formula  space group  system  method  remark  surface formation energy [J/m2]  experiment
Mg2CdS2Se  Cmc21  (100)-oriented surface, 12.3 Å thick  HSE  -  0.55  -
wolframite-type MgMoO4  -  (001)-oriented surface, 9.8 Å thick  TM  doubtful: it includes the strain energy of another functional's geometry  1.08  -
SrMgZnGa2  I-4m2  (100) surface, 6.5 Å film  r2SCAN+D3(BJ)-ATM  -  1.13  -
Pd  R-3m  (0001)-oriented surface, 20.4 Å thick  HSE  doubtful: it includes the strain energy of another functional's geometry  1.21  Pd (fcc, Fm-3m): mean surface energy = 2.1 J/m²